Computed values

Ta₂W₂GeSi₇ (#44), neutral missing Si atom (site 3 of 7), 24-atom supercell, referenced to the pure elements; PET-OMat-S (machine-learned potential); defect formation energy: 2.22 eV
BaPd2As2 (P2/m), neutral Ba vacancy, 30-atom cell, from the pure elements; PBEsol; defect formation energy: 4.04 eV
EuPbTe2 (R-3m), neutral Pb-on-Eu antisite, 28-atom cell, from the pure elements; PBE; defect formation energy: 2.49 eV
NaLaNi₄Si₂ (#187), neutral missing Ni atom (site 2 of 2), 32-atom supercell, referenced to the pure elements; MACE-MPA-0 (machine-learned potential); defect formation energy: 0.50 eV
Mg₄SnSi₃N₈ (#81), neutral H interstitial defect, 32-atom supercell, referenced to the pure elements; PBE (remark: doubtful: it includes the strain energy of another functional's geometry); defect formation energy: 2.56 eV
ScBiAl2O6 (R3), neutral Sc vacancy, 40-atom cell, from the pure elements; PBEsol (remark: doubtful); defect formation energy: 10.84 eV
Hf2Zr2N3 (R3m), neutral Zr-on-Hf antisite (site 1 of 2), 28-atom cell, from the pure elements; PET-OMAD-S (machine-learned potential); defect formation energy: 0.02 eV
Mg₂CdZnO₄ (#25), neutral missing Zn atom, 32-atom supercell, referenced to the pure elements; LDA (remark: doubtful: it includes the strain energy of another functional's geometry); defect formation energy: 4.77 eV